* bare, unpassivated (001) surface of the monoclinic polymorph of HfO₂, Xe atom (bonded to Hf of the surface) of reacted XeF2 (split into Xe (on Hf) and 2 × F (on Hf)), surface concentration Γ = 0.95 nm⁻²: HSE06 ΔSCF on r2SCAN+rVV10 geometries (remark: its lab check passed, but had no case like this; the surface is metastable, as it has a lower form; other products may be lower) core-level Xe 3d5/2 binding energy (from the vacuum level of the adsorbate-free surface, calibrated to one measured line) 675.66 eV